DFT results

[r²SCAN ΔSCF on r²SCAN+rVV10 geometries] clean NiSi(010) (Pnma setting, b the shortest axis), surface Ni atom (bonded to 5 Si, and to 2 Si of the adsorbate; 0.3 Å above the adsorbate-free surface's top heavy atom) beside intact adsorbed Si2H6, surface coverage 0.89 nm⁻² (remark: its lab check passed, but had no case like this; the thin slab distorts; the surface is metastable, as it has a lower form; its calibration, in a metal, may not carry over; at best metastable, as a reacted form is lower): Ni 2p3/2 BE (vs. E_F, one-point calibration to experiment) = 853.49 eV
[r²SCAN ΔSCF on r²SCAN+rVV10 geometries] clean NiAl(110), surface Ni atom (bonded to 6 Al and 4 Ni, and to I of the adsorbate; 0.1 Å below the adsorbate-free surface's top heavy atom; one of 2 alike) beside intact adsorbed SiH2I2, surface coverage 1.08 nm⁻² (remark: its lab check passed, but had no case like this; partly dissociated, with a bond stretched by over 18%): Ni 2p3/2 BE (vs. E_F, one-point calibration to experiment) = 852.65 eV, Ni 2p3/2 CLS relative to the substrate component = -0.22 eV, initial-state term of ΔE_B(Ni 2p3/2) relative to the substrate line = -0.29 eV, Ni 2p3/2 core-level shift from the substrate line (final-state part only) = 0.07 eV